First-principles data

Within DFT (r2SCAN), Ni5InSe (space group P4/mmm, no. 123) is found to have an electrons per atom (filled shells, Ni 3d) of 8.9, a band centre from the Fermi level (filled shells, Ni 3d) of -1.96 eV, an electrons per atom (filled shells, In 5s) of 1.2, a band centre from the Fermi level (filled shells, In 5s) of -7.14 eV, an electrons per atom (filled shells, In 5p) of 2.6 and a band centre from the Fermi level (filled shells, In 5p) of -4.09 eV.

Within DFT (r2SCAN), Fe5Pd6Au (space group Immm, no. 71) is found to have an electrons per atom (filled shells, Fe 3d) of 6.5, a band centre from the Fermi level (filled shells, Fe 3d) of -3.41 eV, an electrons per atom (filled shells, Pd 4d) of 9.3, a band centre from the Fermi level (filled shells, Pd 4d) of -3.35 eV, an electrons per atom (filled shells, Au 5d) of 9.7 and a band centre from the Fermi level (filled shells, Au 5d) of -4.80 eV.

LaZrZn2 (space group P4/mmm) was studied in DFT (r2SCAN), where its electrons per atom (filled shells, Zn 3d) equals 9.9 and its band centre from the Fermi level (filled shells, Zn 3d) equals -7.22 eV.

KLuSiS4 (space group P21) was studied in DFT (r2SCAN), where its electrons per atom (filled shells, S 3p) equals 4.8 and its band centre from the valence band top (filled shells, S 3p) equals -1.91 eV.

Hg3USe2Cl6 (space group C2/m, no. 12) was studied in r2SCAN+rVV10, where its electrons per atom (filled shells, Hg 5d) equals 9.9, its band centre from the valence band top (filled shells, Hg 5d) equals -7.03 eV, its electrons per atom (filled shells, U 6d) equals 2.2, its electrons per atom (filled shells, U 5f) equals 2.8, its band centre from the valence band top (filled shells, U 5f) equals -0.93 eV and its electrons per atom (filled shells, Se 4p) equals 4.6.

Within r2SCAN+U, DyCu(TeO3)2Cl (space group P21/c) is found to have an electrons per atom (filled shells, Te 5p) of 1.9, a band centre from the valence band top (filled shells, Te 5p) of -4.22 eV, an electrons per atom (filled shells, Cl 3p) of 5.7, a band centre from the valence band top (filled shells, Cl 3p) of -0.98 eV, an electrons per atom (filled shells, O 2p) of 5.0 and a band centre from the valence band top (filled shells, O 2p) of -2.79 eV.

Li4GeV2SiO10 (space group P-4m2, no. 115) was studied in r2SCAN+U, where its electrons per atom (filled shells, Si 3p) equals 0.9, its band centre from the valence band top (filled shells, Si 3p) equals -5.47 eV, its electrons per atom (filled shells, O 2p) equals 5.1 and its band centre from the valence band top (filled shells, O 2p) equals -3.91 eV.

Within r2SCAN+rVV10, CsTlSiTe3 (space group C2/m, no. 12) is found to have an electrons per atom (filled shells, Cs 5p) of 6.0, a band centre from the valence band top (filled shells, Cs 5p) of -8.17 eV, an electrons per atom (filled shells, Tl 6s) of 1.9, a band centre from the valence band top (filled shells, Tl 6s) of -4.38 eV, an electrons per atom (filled shells, Tl 6p) of 1.1 and an electrons per atom (filled shells, Si 3p) of 2.5.

C18H10Cl2 (space group P-1, no. 2) was studied in r2SCAN+rVV10, where its electrons per atom (filled shells, C 2p) equals 3.0, its electrons per atom (filled shells, H 1s) equals 0.7, its band centre from the valence band top (filled shells, H 1s) equals -6.67 eV, its electrons per atom (filled shells, Cl 3p) equals 5.1 and its band centre from the valence band top (filled shells, Cl 3p) equals -4.36 eV.

BaZn3In2O7 (space group P6_3mc, no. 186) was studied in DFT (r2SCAN), where its electrons per atom (filled shells, In 5p) equals 0.8, its band centre from the valence band top (filled shells, In 5p) equals -3.35 eV, its electrons per atom (filled shells, O 2p) equals 5.2 and its band centre from the valence band top (filled shells, O 2p) equals -2.33 eV.

CaPb2SnCl8 (space group P2/m, no. 10) was studied in r2SCAN+rVV10, where its electrons per atom (filled shells, Pb 6s) equals 2.0, its band centre from the valence band top (filled shells, Pb 6s) equals -6.58 eV, its electrons per atom (filled shells, Pb 6p) equals 1.2, its electrons per atom (filled shells, Sn 5s) equals 2.0, its band centre from the valence band top (filled shells, Sn 5s) equals -4.52 eV and its electrons per atom (filled shells, Sn 5p) equals 1.3.

CaPaAsO2 (space group I4mm) was studied in DFT (r2SCAN), where its electrons per atom (filled shells, Pa 6d) equals 2.0, its band centre from the valence band top (filled shells, Pa 6d) equals -4.91 eV, its electrons per atom (filled shells, Pa 5f) equals 1.6, its band centre from the valence band top (filled shells, Pa 5f) equals -2.93 eV, its electrons per atom (filled shells, As 4s) equals 1.6 and its band centre from the valence band top (filled shells, As 4s) equals -9.91 eV.